DFT results

At the HSE06 with spin-orbit coupling where it matters, at 300 K level, Cd1 Sb2 Si1 in No. 122 shows a density-of-states mass of the electrons in HSE06 of 0.06 mₑ.
According to r²SCAN, a (130)-oriented Al2 S1 Se2 surface in No. 44 has an ionization energy of 6.64 eV.
At the r²SCAN level, Dy2 O6 S1 in No. 15 shows a bulk modulus of 138 GPa.
At the r2SCAN+U level, Ba2 Ca1 Co1 Cr2 F14 in No. 15 (remark: the magnetic order is undecided) shows a net moment of 0.15 μB/atom.
At the r²SCAN level, Al2 Cu1 Ir1 in No. 225 shows a bulk modulus of 189 GPa.
According to r2SCAN+rVV10, As1 Au2 Cu1 Te4 in No. 121 has an energy of formation of 0.06 eV/atom.
At the r2SCAN+U level, F2 O1 V1 in No. 9 shows a shear modulus of 39 GPa and a Young's modulus of 79 GPa.
At the r²SCAN level, Al1 Si3 Ti2 in No. 38 shows a volume of 14.5 Å³/atom.
At the r2SCAN+rVV10 level, a (001)-oriented In4 Sb3 Se1 surface in No. 139 shows a surface energy of 0.46 J/m2.
According to HSEsol, CuAu-ordered Ga₀.₅Al₀.₅As has a calculated band gap of 1.83 eV.
At the r2SCAN+rVV10 level, Ni1 Se7 Ta2 in No. 12 shows an energy of formation of -0.70 eV/atom.
According to phonons at Γ and the response to a field (r2SCAN+rVV10), Al1 Cd1 Sb1 Te1 in No. 160 has a static permittivity, as AMSET was given it of 11.2 and a polar phonon's effective energy of 23 meV.